Computed values

Fr4OCl2 (I4/mmm), (100) face, 8.7 Å film
functional: r2SCAN
conduction band minimum below the vacuum level: 1.5 eV

cesium strontium bismuth bromide (CsSrBiBr6) (P312), (11-20) face, 3.8 Å film
functional: PBEsol
E_surf: 0.2 J m⁻²

hafnium zirconium tantalum nitride (Hf3Zr4TaN8) (R-3m), lead atom occupying a zirconium lattice site (site 1 of 2), 1 in 8
functional: WC
near-Fermi-level density of states (DOS, window half-width ≈ 0.4 eV): 0.341 states/eV per atom

Cd2Cu3Ga (P63/mmc)
functional: SevenNet-l3i5 (machine-learned potential)
elastic modulus C44: 18.85 GPa
highest Γ-point phonon frequency of the simulation cell: 260.8 cm-1
Poisson's ratio (Voigt–Reuss–Hill average): 0.402
polycrystalline longitudinal sound velocity: 3.941 km/s
S-wave velocity of the polycrystalline material: 1.594 km/s
elastic Debye temperature θD: 216.2 K

intermetallic BaMn2Al9 (P6/mmm)
functional: HSE06
near-Fermi-level density of states (DOS, window half-width ≈ 0.4 eV): 0.247 states/eV per atom
spin polarisation in the vicinity of the Fermi level: -46.44 %
largest atomic spin magnetic moment: 2.656 μB

La2C2O, (010) film, about 9 Å thick (on the ordered crystal's own axes)
functional: r2SCAN
work function φ: 2.0 eV

strontium manganese germanide (SrMn2Ge2) (Fmmm)
functional: AM05
remark: doubtful: it relaxed to a cell whose proportions differ from the given one's by over 8%
net magnetic moment μ: 0.8 Bohr magnetons per atom

titanium niobium cobalt silicide (TiNbCoSi2) (C2/m)
functional: HSE06
near-Fermi-level density of states (DOS, window half-width ≈ 0.4 eV): 0.393 states/eV per atom

Si13C (Imm2), neutral carbon-on-silicon antisite defect (site 3 of 7), 28-atom cell, C-rich
functional: PBEsol
energy of formation: 2.0 eV

intermetallic YAg2In, (110) film, about 10 Å thick
functional: HSE06
calculated band-gap energy: 0.0 eV

In3Ga3As4Sb2 (Pm), tellurium atom occupying an arsenic lattice site (site 4 of 4), 1 in 8
functional: HSE06
calculated E_gap (HOMO-LUMO): 0.000 eV

HfTaS2Se2 (Cm), sheet, 1 layer
functional: r²SCAN+SOC
remark: doubtful
work function φ: 5.3 eV

tungsten titanium oxide (WTiO4) (I41md), (110) face, 4.7 Å film
functional: HSE06
work function φ: 5.0 eV

lanthanum nickel copper silicide (LaNiCuSi2) (I-4m2), (100) face, 4.1 Å film
functional: r²SCAN+SOC
work function φ: 3.6 eV

ordered Mg0.5Cd0.5S0.5Te0.5 (R3m), (11-20) face, 8.6 Å film
functional: N12
remark: doubtful: it includes the strain energy of another functional's geometry
E_surf: 0.2 J m⁻²

TaW3Se7Te (P3m1)
functional: rVV10
bulk modulus: 46 GPa

Y3Zr3TaN8 (R-3m), neutral Zr vacancy, 30-atom cell
functional: optB88-vdW
near-Fermi-level density of states (DOS, window half-width ≈ 0.4 eV): 0.137 states/eV per atom

intermetallic Ti2WRu (P4/mmm)
functional: r2SCAN
near-Fermi-level density of states (DOS, window half-width ≈ 0.4 eV): 0.788 states/eV per atom

Sr2Al2O5 (Ima2)
functional: r2SCAN
formation energy per atom: -3.3 eV per atom

Ba2CdPoO6 (Fm-3m), N substituting for O, 1 in 24
functional: LDA
cell spin magnetic moment: 1.074 μB
largest atomic spin magnetic moment: 0.556 μB

ordered Cd0.25Hg0.25Zn0.5Se (Pm)
functional: PBEsol
average bond length from Hg to its 4 closest atoms: 2.646 Å
average bond length from Cd to its 4 closest atoms: 2.625 Å

ScHf2Co4Si4 (C2/m), neutral Sc-on-Hf antisite, 33-atom cell
functional: r2SCAN
near-Fermi-level density of states (DOS, window half-width ≈ 0.4 eV): 0.605 states/eV per atom

intermetallic Ti3Zn2Ga (Cmmm), (100) face, 7.9 Å film
functional: HSE06
calculated band-gap energy: 0.0 eV

CdInPS (R3m)
functional: PBEsol
volume: 25 Å³/atom